ordered Mg$_{0.25}$Cd$_{0.5}$Zn$_{0.25}$O in Pm (+3.6% biaxial strain in the (001) plane, other dimensions held) was studied in GGA-PBEsol, where its ΔE vs. the undeformed cell equals 21.50 meV/atom and its avg. in-plane stress (+ = tension) equals 6.942 GPa.